With HSE06 hybrid DFT, we obtain for a C vacancy with added 2 H near the interface of SiO2 on the polar faces of 4H-SiC (3.8 Å into the 4H-SiC from interface 1, the Si face, (0001), of 4H-SiC against SiO2) (remark: one site in one model; not checked against measurements) a binding energy (positive if bound) relative to 2 free H atoms (Fermi level at mid-gap of 4H-SiC) of 4.90 eV and a binding energy (positive if bound) relative to 2 free H atoms (Fermi level at the CBM of 4H-SiC) of 4.29 eV.
Calculations on a Zn-on-Sn substitution (Zn(Sn)) in rutile SnO₂ (charge 0, spin 1, about C2v symmetry, nucleus: Sn with 6 O at 2.01 to 2.08 Å, 4.71 Å from the atom with the most spin, mean of 2 alike) with HSE06 hybrid DFT (remark: a lower, rearranged state exists; the isotropic part lacks core polarization) yield an isotropic ¹¹⁹Sn hyperfine coupling a of 7.12 MHz and an axial ¹¹⁹Sn hyperfine coupling b (A∥ = a + 2b) of 0.14 MHz.
Calculations on gaseous SnMe3(CF3) (name: trimethyl(trifluoromethyl)tin) with binary-encounter-Bethe (BEB) theory on G0W0 levels//ωB97X-D3(BJ) (remark: not checked against measurements) yield an electron energy at the peak of the ionization cross section of 82 eV.
With DFT (PBEsol), we obtain for Mo at the Ir/TiN coincidence phase boundary with (111) planes facing each other and Ti-terminated TiN (1.02 nm² of interface per solute atom, surface cell ratio 16:13, relative rotation 13.9°, residual TiN strain 0.8% / 0.8%) (remark: the same calculation in r2SCAN missed its lab check; an idealized interface, with no sites tried inside the TiN; the conductor would break within itself first) a Rice-Wang change in the work of separation per solute atom (negative if embrittling) (solute on the TiN fracture surface) of 3.29 eV.